First-principles data

Within rev-vdW-DF2, an ordered monolayer of the carboxylic acid C11H5F17O2 (R-COOH → RCOO* + ½ H2, R = 1H,1H,2H,2H-perfluorodecyl) on bare W(110) substrate (packing density 2.36 molecules/nm², 1 per supercell) is found to have a tail gauche bond count of 1 per cell, a number of adsorbate–surface bonds averaged over the molecules of 2 per molecule and a mean O_ads–W_surf bond length of 2.10 angstrom.
An ordered monolayer of the silanetriol C12H28O3Si (O-H* + R-Si(OH)3 → O-Si(OH)2R* + H2O, R = dodecyl) on SiO2(101) (α-cristobalite, 4.9 single Si-OH/nm²) (packing density 2.45 molecules/nm², 1 per supercell) was studied in rev-vdW-DF2 (remark: the silanes aren't cross-linked), where its tail gauche bond count equals 0 per cell, its number of adsorbate–surface bonds averaged over the molecules equals 1 per molecule and its adsorbate–surface Si–O bond length equals 1.69 angstrom.
Within rev-vdW-DF2, an ordered monolayer of the phosphonic acid C4H11O3P (R-PO(OH)2 → RPO3H* + H*, R = butyl, H* on a surface anion) on unmodified HfO2(-111) in the monoclinic phase (packing density 4.58 molecules/nm², 2 per supercell) (remark: a proton has passed between the heads, so the equation gives their average form) is found to have a tail gauche bond count of 0 per cell, a number of adsorbate–surface bonds averaged over the molecules of 1.5 per molecule and a mean O_ads–Hf_surf bond length of 2.16 angstrom.
Within rev-vdW-DF2, an ordered monolayer of the carboxylic acid C13H26O2 (R-COOH → RCOO* + ½ H2, R = dodecyl) on bare Cu(100) (5.26 molecules per nm², 2 per cell) is found to have a tail gauche bond count of 0 per cell, a number of adsorbate–surface bonds averaged over the molecules of 2 per molecule and a mean O_ads–Cu_surf bond length of 1.96 angstrom.
An ordered monolayer of the sulfonic acid C18H38O3S (R-SO3H → RSO3* + ½ H2, R = octadecyl) on bare Co(0001) substrate (packing density 4.76 molecules/nm², 1 per supercell) was studied in rev-vdW-DF2, where its tail gauche bond count equals 0 per cell, its number of adsorbate–surface bonds averaged over the molecules equals 2 per molecule and its mean O_ads–Co_surf bond length equals 2.07 angstrom.
An ordered monolayer of the phosphonic acid C12H27O3P (R-PO(OH)2 → RPO3H* + ½ H2, R = dodecyl) on pristine (100) face of TiN (packing density 3.74 molecules/nm², 1 per supercell) was studied in rev-vdW-DF2, where its tail gauche bond count equals 0 per cell, its number of adsorbate–surface bonds averaged over the molecules equals 2 per molecule and its mean O_ads–Ti_surf bond length equals 2.07 angstrom.
An ordered monolayer of the phosphonic acid C11H25O3P (R-PO(OH)2 → RPO3H* + ½ H2, R = undecyl) on bare Ru(0001) substrate (packing density 3.17 molecules/nm², 1 per supercell) was studied in rev-vdW-DF2, where its tail gauche bond count equals 0 per cell, its number of adsorbate–surface bonds averaged over the molecules equals 3 per molecule and its mean O_ads–Ru_surf bond length equals 2.24 angstrom.
Within rev-vdW-DF2, an ordered monolayer of the thiol C10H5F17S (R-SH → RS* + H*, R = 1H,1H,2H,2H-perfluorodecyl, H* on a surface anion) on clean α-Al2O3(0001) surface (packing density 2.04 molecules/nm², 2 per supercell) (remark: a surface atom has sunk, which raises the work function, and another form may be as low) is found to have a tail gauche bond count of 2 per cell, a number of adsorbate–surface bonds averaged over the molecules of 2 per molecule, a mean F_ads–Al_surf bond length of 1.95 angstrom and a mean S_ads–Al_surf bond length of 2.25 angstrom.
An ordered monolayer of the amine C8H19N (R-NH2 → RNH2*, R = octyl) on bare Mo(110) (3.58 molecules per nm², 1 per cell) was studied in rev-vdW-DF2, where its tail gauche bond count equals 0 per cell, its number of adsorbate–surface bonds averaged over the molecules equals 1 per molecule and its adsorbate–surface N–Mo bond length equals 2.32 angstrom.
Within rev-vdW-DF2, an ordered monolayer of the thiol C8H18S (R-SH → RS* + H*, R = octyl, H* on a surface anion) on unmodified ZrO2(-111) in the monoclinic phase (packing density 2.25 molecules/nm², 1 per supercell) is found to have a tail gauche bond count of 0 per cell, a number of adsorbate–surface bonds averaged over the molecules of 2 per molecule and a mean S_ads–Zr_surf bond length of 2.75 angstrom.
An ordered monolayer of the alkyne C10H18 (Si-H* + R-C≡CH → Si-CH=CHR*, R = octyl) on Si(100)-(2×1):H with one H per dimer Si (packing density 3.38 molecules/nm², 2 per supercell) was studied in rev-vdW-DF2, where its tail gauche bond count equals 0 per cell, its number of adsorbate–surface bonds averaged over the molecules equals 1 per molecule and its mean C_ads–Si_surf bond length equals 1.87 angstrom.
An ordered monolayer of the carboxylic acid C12H24O3 (R-COOH → RCOO* + H*, R = 11-hydroxyundecyl, H* on a surface anion) on unmodified WO3(001) in the monoclinic phase (packing density 3.69 molecules/nm², 2 per supercell) was studied in rev-vdW-DF2 (remark: protons moved, so the layer isn't quite the equation's product), where its tail gauche bond count equals 0 per cell, its number of adsorbate–surface bonds averaged over the molecules equals 1 per molecule and its mean O_ads–W_surf bond length equals 2.24 angstrom.
Within rev-vdW-DF2, an ordered monolayer of the thiol C12H26S (R-SH → RS* + H*, R = dodecyl, H* on a surface anion) on bare rutile TiO2(110) (packing density 2.61 molecules/nm², 1 per supercell) (remark: sensitive to the slab's thickness) is found to have a tail gauche bond count of 0 per cell, a number of adsorbate–surface bonds averaged over the molecules of 1 per molecule and an adsorbate–surface S–Ti bond length of 2.41 angstrom.
An ordered monolayer of the phosphonic acid C11H23O3P (R-PO(OH)2 → RPO3H* + H*, R = undec-10-enyl, H* on a surface anion) on pristine (111) face of Cu2O (packing density 4.84 molecules/nm², 3 per supercell) was studied in rev-vdW-DF2 (remark: a non-stoichiometric surface may be more stable; not every molecule is bonded to the surface; protons moved, so the layer isn't quite the equation's product; includes a rearrangement of the surface), where its tail gauche bond count equals 0 per cell, its number of adsorbate–surface bonds averaged over the molecules equals 0.67 per molecule and its mean O_ads–Cu_surf bond length equals 1.89 angstrom.